Calculated properties

CdGd3O (R-3m), -1% uniaxial strain along [0001]; HISS; net magnetization 0.0 μ_B/atom
ZnY2SnN4 (I-42m, tetragonal); DFT (PBEsol); V/N 16 Å^3/atom
O3-sodium cobalt oxide, uniaxially strained by +0.5% along [1-100]; DFT (PBEsol) (remark: doubtful); orientationally averaged effective hole mass (harmonic average) 4.330 m0
HgGaAlSe3Te (P1, triclinic); HSE06 hybrid DFT (remark: doubtful: it includes the strain energy of another functional's geometry); E_f -0.6 eV/atom
CoPtRu2Al4 (P4mm, tetragonal); r2SCAN meta-GGA (remark: without LO-TO splitting); maximum zone-center phonon frequency (no LO-TO splitting) 394 cm⁻¹
Y2NiAl4Ge2 (I4/mmm, tetragonal), (110) plane strained biaxially by -2.4%; DFT (PBEsol); E(ε) − E(0) 16.02 meV per atom; mean in-plane stress σ∥ (positive = tensile) -6.169 GPa
FeNi2Co2Pt4 (Cm, monoclinic); PET-OMat-S (machine-learned potential); bulk modulus K 98 GPa
Mg2Ga2S5 (P-3m1), +2% biaxial strain in the (0001) plane, other dimensions held; DFT-LDA; calculated Eg^dir 0.951 eV
Ba6Re2N6O (R-3, rhombohedral), biaxially strained by +1.6% in the (0001) plane, cell otherwise fixed; r2SCAN meta-GGA; net magnetization 0.0 μ_B/atom
tin diselenide (SnSe2) (Pbca, orthorhombic); DFT (PBEsol); mean density of states in a window of roughly ±0.4 eV centred on EF 0.359 states/eV per atom; isotropic shear modulus μ (Hill approximation) 3.35 GPa; aggregate Young's modulus Y (VRH) 9.69 GPa; Poisson's ratio (Voigt–Reuss–Hill average) 0.447; polycrystalline longitudinal sound velocity 2.532 km/s; transverse elastic wave velocity in the polycrystal 0.787 km/s
MnIr2Ga4 (R-3m, rhombohedral); MACE-MPA-0 (machine-learned potential); V/N 15 Å^3/atom
La2TaNbO8 (C2, monoclinic); DFT (PBEsol); V/N 13 Å^3/atom